Computed values

RuCoPtNi [P4mm, #99], Cu substituting for Co, 25% Cu doping | revPBE | electron spin polarization in an energy window around EF: -9.95 %
Ni3Fe, (111) slab, ca. 8 Å thick | r²SCAN (remark: doubtful) | electron spin polarization in an energy window around EF: -53.32 %
Fe7Ru [P-6m2], neutral Fe vacancy (site 3 of 3), 24-atom cell | GGA-PBEsol (remark: doubtful) | electron spin polarization in an energy window around EF: 2.65 % | net magnetic moment of the simulation cell (spin only): 5.857 μ_B | largest atomic spin magnetic moment: 1.250 μ_B
MnZnS2, (110) slab, ≈7-Å-thick layer, film plane {100} in the underlying cubic frame, outermost Mn exchanged for Mg | DFT-LDA (remark: doubtful) | electron spin polarization in an energy window around EF: 18.85 %
rutile VO2 [P42/mnm], (100) surface, 4.6 Å film | PBE+U | electron spin polarization in an energy window around EF: 100 % | largest atomic spin magnetic moment: 1.128 μ_B
CoCu [P-6m2], (11-20) surface, 7.4 Å film | GGA-PBE (remark: doubtful) | electron spin polarization in an energy window around EF: -71.16 %
FeNi2 [I4/mmm], (110) surface, 3.6 Å film | GGA-PBE (remark: doubtful) | electron spin polarization in an energy window around EF: -65.91 %
FeCoP [Pnma, #62] | GGA-PBEsol | electron spin polarization in an energy window around EF: -46.98 % | largest atomic spin magnetic moment: 1.672 μ_B